Q: What does ωB97M-V/SMD//B3LYP-D4 give for the aqueous oxidation of the Si-H bond of Si(OSiH3)(SiH3)(OH)-H (a cluster model of silicon with oxygen) by HO2⁻ (stepwise oxidative pathway, 1 M etchant, 3 added explicit waters) (remark: this method missed its lab check; probably too high, as this functional overestimates saddles with a long O-O bond)?
A: The electronic energy of the second transition state relative to the separated reactants (H-O forms, Si-H breaks and O-O breaks) is -14.1 kJ/mol.

Q: What does GGA-PBEsol give for the band of the bend of NH bonded to two Si (the higher in wavenumber of 2 such; one mode per cell) at the reacting site before the step N-H* + Hf(NEtMe)4 → N-Hf(NEtMe)3* + HNEtMe on β-Si3N4(0001) surface terminated with 6.0 NH2 and 6.0 NH per nm² (slab model with a cell area of 1.5 nm²) (remark: not checked against measurements)?
A: The absolute IR intensity A per cell (E-field perpendicular to the surface) is 11 km/mol.

Q: What does HSE06 ΔSCF on r²SCAN geometries give for a Ga atom (neighbours O at 1.83, 1.87 and 1.94 Å; H at 1.56 Å; nearest metal Zn at 2.85 Å; 1.56 Å from the defect) at an O vacancy holding two H (charge 0; as two H on metals; the missing O was bonded to 3 Ga; nearest metals Ga at 1.6 Å, Ga at 2.2 Å, Ga at 3.1 Å, Zn at 3.2 Å and Ga at 3.3 Å) in amorphous Ga-Zn mixed oxide with a molar Ga-to-Zn ratio of 2:1 (remark: not checked against measurements; a learned potential made the glass)?
A: The Ga 2p binding energy relative to the average for gallium in the defect-free film is 0.09 eV.

Q: What does DFT-LDA give for Ga,F-codoped polar orthorhombic Hf0.5Zr0.5O2 (Pca2₁) with Ga on 6.25% of cation sites and F on 3.12% of anion sites (zero stress, one Hf15Zr15Ga2O62F2 special quasirandom structure (SQS)) (remark: not checked against measurements)?
A: The bulk modulus (Voigt–Reuss–Hill average) is 216 GPa and the Hill-averaged shear modulus is 104 GPa.

Q: What does rev-vdW-DF2 give for substitutional defect In_Se in an unsupported 2H-WSe2 sheet one monolayer thick (remark: a lower bound, as the guest's own compounds aren't counted; not checked against measurements)?
A: The neutral defect formation energy under W-rich conditions, with μ_In referenced to solid In is 2.23 eV and the neutral defect formation energy under Se-rich conditions, with μ_In referenced to solid In is 2.97 eV.

Q: What does transition-state theory on optB88-vdW//r²SCAN+rVV10 give for the reaction O-H* + MoCl5 → O-MoCl4* + HCl at a full inhibitor layer of butanethiol (bound by BuSH + OH* → C4H9S* + H2O; 4.1 per nm²), less one molecule per cell, on a-WO3 with 4.1 OH/nm² (W native oxide model) (at a gas pressure of 10 Pa, in a 1.46 nm² simulation cell) (remark: not checked against measurements; a structure isn't fully relaxed; from a constrained structure, not a true saddle; one patch of a glass that a learned potential made; the constraint may raise the top; the true top may be higher; with estimated vibrations)?
A: The log10 of the site-normalised net rate (s⁻¹) at 250 °C, parallel reactions not considered is -5.2, the log10 of the site-normalised net rate (s⁻¹) at 400 °C, parallel reactions not considered is -3.4 and the log10 of the site-normalised net rate (s⁻¹) at 550 °C, parallel reactions not considered is -2.8.

Q: What does rev-vdW-DF2 give for Ga-doped stepped Ru(10-15) (one dopant atom on the Ru site 3.9 Å below the surface)?
A: The Ga height above the topmost atoms of the clean surface is -3.86 Å, the off-centre displacement of the gallium atom is 0.02 Å, the Ga–Ru NN distance is 2.66 Å, the q_Bader(Ga) is 0.42 e and the Δr_max (host atoms) is 0.06 Å.

Q: What does r²SCAN+rVV10 give for 1,2,4-triazole adsorbed on methylated amorphous SiO2 with 2.8 Si-CH3/nm² and 1.4 OH/nm² (model of SiOCH) (1.45 nm² periodic slab model) (remark: one patch of a glass that a learned potential made; the slab may have a lower form)?
A: The shortest distance from the molecule's N to the surface's H is 1.66 Å, the shortest distance from the molecule's H to the surface's O is 1.86 Å and the net molecular charge in the adsorbed state (Bader partitioning) is 0.04 e.

Q: What does transition-state theory on r²SCAN-D4//PBE0-D3(BJ) give for the gas-phase reaction Te(NEt2)2 → Te(NHEt)(NEt2) + C2H4 (remark: not checked against measurements)?
A: The log10 of the first-order rate coefficient at the high-pressure limit, in s⁻¹, at 200 °C is -13.0, the log10 of the first-order rate coefficient at the high-pressure limit, in s⁻¹, at 300 °C is -8.4 and the log10 of the first-order rate coefficient at the high-pressure limit, in s⁻¹, at 400 °C is -5.2.

Task: estimate the r²SCAN result for a Zn atom (neighbours O at 1.93, 1.96, 2.03 and 2.17 Å; nearest metal Zn at 3.02 Å; 4.6 Å from the defect) at an O vacancy (charge +1; the missing O was bonded to 4 Zn; nearest metals Zn at 1.8 Å, Zn at 2.0 Å, Zn at 2.1 Å, Ga at 2.9 Å and Zn at 3.0 Å) in amorphous Ga-Zn oxide (Ga:Zn = 1:2) (remark: a learned potential made the glass; this form is never the stable one in HSE06).
Answer: local s spin magnetization inside the PAW sphere 0.003 electrons, on-site p spin magnetisation within the PAW radius 0.002 electrons and n_d↑ − n_d↓ in the atom's PAW sphere 0.002 electrons

Task: estimate the harmonic transition-state theory on RPBE//rev-vdW-DF2 result for the dissociation of adsorbed ScCl3 into adsorbed ScCl2 and Cl on Al/Sc-terminated Al3Sc(111) with 10.3 preadsorbed H atoms per nm² (periodic surface cell of 1.16 square nanometres) (remark: the barrier may be far too high, as the path may not begin at the reactant's lowest pose; the layer rearranges into a higher form than its reference, and a lower one may exist; may be too fast, as any rise to the separated fragments isn't counted).
Answer: log10 k_f(200 °C) in s⁻¹ 3.5, log10 k_f(300 °C) in s⁻¹ 5.1, log10 k_f(400 °C) in s⁻¹ 6.2 and log10 of the reactive sticking probability at 300 °C, assuming no blocking by the layer -2.7

Task: estimate the r²SCAN result for an O atom (bonded to 3 In and 1 Zn; 2.81 Å from the defect) (the lower in shift of 2 such) at an O vacancy holding one H (charge +1; as H on metal; the missing O was bonded to 4 In; nearest metals In at 2.2 Å, In at 2.3 Å, In at 2.5 Å, In at 2.7 Å and Zn at 2.9 Å) in amorphous In-Zn mixed oxide with a molar In-to-Zn ratio of 5:1 (remark: not checked against measurements; a learned potential made the glass; without the cell's charged background, about 0.2 eV higher per unit of positive charge; with the core hole its sign may differ).
Answer: initial-state O 1s core-level binding energy shift relative to the O average in the defect-free film 0.13 eV and initial-state O 1s core-level shift (CLS) from the same atom's binding energy in the pristine structure 0.16 eV

Task: estimate the RPBE//rev-vdW-DF2 result for Ti(CH3)2Cp2 adsorbed on Al-terminated Al3Ti(110) precovered with 2.7 CH3CH(CH2)CH3 per nm² (periodic surface cell of 1.87 square nanometres) (remark: the same calculation in rev-vdW-DF2 missed its lab check on clean surfaces; the program warned about an electronic state; an adsorbed state may be short-lived; it may split as it lands).
Answer: surface binding energy of the adsorbate, E_b (negative if bound) 0.97 eV

Task: estimate the r²SCAN result for interstitial O in non-crystalline Ga-Zn oxide of metal ratio Ga:Zn = 1:1 (charge -2, as an oxide ion, with O bonded to Ga at 1.91 Å, Ga at 2.02 Å, Zn at 2.03 Å, Ga at 2.20 Å) (remark: a learned potential made the glass).
Answer: highest harmonic LVM wavenumber of the defect in a rigid host 542 cm-1 and Bader partial charge on that oxygen -1.32 e

Q: What does scalar-relativistic r²SCAN give for an isolated system of one neutral lithium atom and one neutral titanium atom (lowest state found, E_int/V_nn, with V_nn the nuclear repulsion energy) (remark: not checked against measurements)?
A: The screening function at an interatomic distance of 0.3 Å is 0.217, the screening function at an interatomic distance of 0.35 Å is 0.175, the screening function at an interatomic distance of 0.4 Å is 0.142 and the screening function at an interatomic distance of 0.45 Å is 0.117.

Q: What does r²SCAN+rVV10 give for N2 adsorbate on the clean (110) surface of molybdenum (molecular adsorption, coverage 0.89 nm⁻²)?
A: The Q_Bader(adsorbate), net is -1.50 e and the work function change upon adsorption is 0.03 eV.

Task: estimate the PBEsol + Landauer transport result for Ta at the Σ11 STGB (boundary plane (113), tilt axis [1-10]) in fcc Cu (substitutional (Cu replaced), solute loading 4.72 atoms per nm²) (remark: the same calculation in r2SCAN missed its lab check on pure metals' clean boundaries; may not be converged).
Answer: impurity-induced excess boundary resistance (resistance × area) 0.846 fΩ m², RA 0.911 fΩ m², mean reflection coefficient for electrons 50.9 % and Landauer conductance divided by cross-sectional area 0.5587 ×10¹⁵ S/m²

Q: What does r²SCAN+rVV10 give for vacancy-compensated Sc-doped Pca2₁ Hf0.5Zr0.5O2, Sc on 6.25% of cation sites and vacancies on 1.56% of O sites (uniform switching with polar-spacer interchange, (111) film, ε_biax = -1%, one quasirandom Hf15Zr15Sc2O63 cell)?
A: The average anion displacement during polarization switching, measured against the cations is 0.564 Å and the effective charge per anion over the polarisation reversal path is -1.96 e.

Q: What does optB88-vdW//rev-vdW-DF2 give for the reaction CH3NHCH2CH* → CH3NHCH2C* + H* on Ni(111) (remark: the same calculation in rev-vdW-DF2 missed its lab check)?
A: The reaction barrier measured from the adsorbed reactant is 0.44 eV.

Task: estimate the r²SCAN on HSE06 geometries result for a Mg_Hf center in monoclinic HfO2 (P2_1/c) (charge -1, spin 1/2, about C1 symmetry, nucleus: O with 3 Hf at 2.03 to 2.16 Å, 2.82 Å from the atom with the most spin) (remark: this charge is never the stable one; in a test radical the isotropic part was over 25% off the all-electron value).
Answer: isotropic ¹⁷O HFCC -8.83 MHz and anisotropic ¹⁷O hyperfine coupling constant b (A∥ = a + 2b) -8.48 MHz

Q: What does r²SCAN+rVV10 give for the reaction Zr-O + H2O → Zr-OH + H-O of one molecule with one Zr-O bond in amorphous ZrO2 (at one 1.99 Å bond picked for a low transition state, with the attacked Zr bonded to 6 O, and the leaving O to 2 Zr at an angle of 119° to the bond) (remark: this method missed its lab check on reaction energies; a learned potential made the glass; other bonds change too; the search is unsure in glasses with a metal; the attacked bond doesn't fully break)?
A: The ΔE_rxn (vs. free molecule + empty glass, negative = favourable) is -0.62 eV.

Q: What does r²SCAN give for an O atom (bonded to 4 In; 2.91 Å from the defect) at an O vacancy (charge +2; the missing O was bonded to 3 In and 1 Zn; nearest metals In at 2.1 Å, In at 2.2 Å, Zn at 2.3 Å, In at 2.7 Å and Zn at 3.2 Å) in amorphous In-Zn mixed oxide with a molar In-to-Zn ratio of 2:1 (remark: such values missed their lab check; a learned potential made the glass; includes a lasting rearrangement of the glass; the sign means little, as η is near 1)?
A: The ¹⁷O quadrupolar coupling constant C_Q is 1.29 MHz and the quadrupolar asymmetry parameter η_Q is 0.98.

Q: What does r²SCAN give for vacancy-assisted diffusion of substitutional Si on Nb sites in Nb (path: the lowest for long-range travel) (remark: an unconfirmed saddle)?
A: The E_mig is 0.98 eV.

Task: estimate the B2GP-PLYP-D3(BJ)//ωB97X-D3(BJ) result for the gas-phase dissociative electron attachment e⁻ + HiPr-amd → (CH3)2CHNC(CH3)NH⁻ + iPr (parent molecule: N,N'-diisopropylacetamidine) (remark: not checked against measurements).
Answer: 0 K thermochemical threshold energy 1.37 eV

Q: What does r²SCAN + T-matrix and Boltzmann transport give for a Cu_i center in zinc-blende BAs (defects of charge +1 at 1×10²⁰ cm⁻³, 300 K, single-mode relaxation time approximation, no scattering by free electrons or holes) (remark: this method missed its lab check on dopants that give free carriers)?
A: The cut-off frequency below which phonon modes account for 50% of the lattice heat conduction is 4.3 THz and the phonon mean-free-path threshold below which 50% of heat conduction occurs is 230 nm.

Q: What does r²SCAN+rVV10 give for vacancy-compensated Y-doped Pca2₁ ZrO2, Y on 6.25% of cation sites and vacancies on 1.56% of O sites (film orientation (001), biaxial strain +1%, alloy model: one Zr30Y2O63 SQS, domain state: single, tensor axes: 1 = long axis, 3 = P direction from the fluorite reference) (remark: not checked against measurements)?
A: The clamped-film piezoelectric coefficient d33,f along the film normal is -5.09 pm/V.

Q: What does ωB97M-V//ωB97X-D3(BJ) give for gaseous ClCN (name: cyanogen chloride)?
A: The proportion of N 2p character in the vertically ionised molecular orbital is 41 %, the proportion of Cl 3p character in the vertically ionised molecular orbital is 40 %, the proportion of C 2p character in the vertically ionised molecular orbital is 16 % and the hole-orbital RMS radius (vertical ionisation) is 1.6 Å.

Q: What does RPBE ΔSCF on r²SCAN+rVV10 geometries give for a surface Ti atom (bonded to 8 Si, and to Cl of the adsorbate; level with the adsorbate-free surface's top heavy atom; one of 2 alike) beside intact adsorbed SiHCl3 on pristine (001) facet of C54-type TiSi2 (adsorption density 0.64 nm⁻²) (remark: its lab check passed, but had no case like this; the thin slab distorts; the surface is metastable, as it has a lower form; its calibration, in a metal, may not carry over; at best metastable, as a reacted form is lower)?
A: The Fermi-referenced Ti 2p3/2 XPS binding energy calibrated to a single measured peak is 453.85 eV.

Task: estimate the r²SCAN+rVV10 result for the reaction O-H* + O-AlMe2* → (O)2AlMe* + CH4 (later ligand exchange; following O-H* + AlMe3 → O-AlMe2* + CH4; the grafted Al is bonded to one O and one OH of the surface) on amorphous InGaZnO4 with 6.9 OH per nm² (1.16 nm² cell) (remark: this method missed its lab check on barriers; one patch of a glass that a learned potential made).
Answer: activation energy barrier (E_a) 0.89 eV and barrier for the back reaction of the adsorbed products 1.61 eV

Task: estimate the r²SCAN+rVV10 result for mode I cleavage on (0001) in BN (P6_3/mmc) (layered hexagonal phase, interplanar spacing of 3.26 Å at the cut, mixed B/N termination on both faces).
Answer: unrelaxed E_sep (opening δ = 0.15 Å) 0.011 J/m^2, unrelaxed E_sep (opening δ = 0.3 Å) 0.037 J/m^2, unrelaxed E_sep (opening δ = 0.45 Å) 0.069 J/m^2, unrelaxed E_sep (opening δ = 0.55 Å) 0.092 J/m^2, unrelaxed E_sep (opening δ = 0.6 Å) 0.104 J/m^2 and unrelaxed E_sep (opening δ = 0.8 Å) 0.148 J/m^2

Q: What does one-shot HSE06 on r²SCAN+rVV10 orbitals and geometries give for a wurtzite ZnO (11-20) slab model (space group P63mc, 10 cation layers, no substrate) (surface loading of 1 HF for every 29 Å² of each face) (remark: not checked against measurements; sensitive to the arrangement of H)?
A: The IE shift vs. bare film (from bulk E_v, avg. of both faces) is 0.87 eV.

Q: What does r²SCAN+rVV10 with HSE06 band edges give for a Co_Mo center in molybdenite (MoS2) (P6_3/mmc) (remark: this method missed its lab check on levels)?
A: The zero-phonon line (ZPL) for electron capture at q = 0 is 0.80 eV, the lattice reorganization energy λ (e⁻ capture, initial q = 0) is 0.11 eV, the average phonon energy for electron capture in charge state 0 is 27 meV, the lower bound on the Huang–Rhys factor S for electron capture in charge state 0 is 4.0, the classical barrier for electron capture by multiphonon emission at a center of charge 0 is 1.09 eV and the FWHM at 300 K of the luminescence from electron capture by a centre of charge 0 is 0.18 eV.